Crystal; Symmetry; Case; Theory; r2SCAN+U+V max. site moment [μB]
CrF2 (chromous fluoride); #14; element: Cr; r2SCAN+U+V (U and V by linear response); 3.15
CoMnF4; #65; element: Mn; r2SCAN+U+V (U and V by linear response); 4.28
RbMnBr3; Pm-3m; element: Mn; r2SCAN+U+V (U and V by linear response); 4.59
Ni2FeOF5; #113; element: Fe; r2SCAN+U+V (U and V by linear response); 3.95
LiCoPdF6; Cmmm; element: Co; r2SCAN+U+V (U and V by linear response); 3.16
VReF6; #148; element: V; r2SCAN+U+V (U and V by linear response); 2.29
FeWCl6; #9; element: W; r2SCAN+U+V (U and V by linear response); 4.09
Fe2ClF5; #44; element: Fe; r2SCAN+U+V (U and V by linear response); 4.06
RbCu2F5; #15; element: Cu; r2SCAN+U+V (U and V by linear response); 0.83
Fe4B6O13; #121; element: Fe; r2SCAN+U+V (U and V by linear response); 3.39
FeBr2 (iron dibromide); #62; element: Fe; r2SCAN+U+V (U and V by linear response); 3.69